At the PBE+D2 level, the (110) rock-salt CrN surface (4.3 Å thick) (remark: not the ground state; doubtful: it includes the strain energy of another functional's geometry) shows an E_surf of 2.5 J m-2.
At the SevenNet-l3i5 (machine-learned potential) level, InTaO2S2 (Cmmm) shows a formation energy from the elements of -1.3 eV per atom.